Formula, Space group, System, Method, Remark, ⁹⁵Mo quadrupolar coupling constant CQ [MHz]
monoclinic HfO2, P21/c, "Mo on Hf's site, charge 0, spin 1, about C1 symmetry, nucleus: Mo with 7 O at 2.01 to 2.19 Å, part of the defect and with the most spin", DD-PBE0 on HSE06 geometries, "not checked against measurements; the sign means little, as η is near 1", -4.09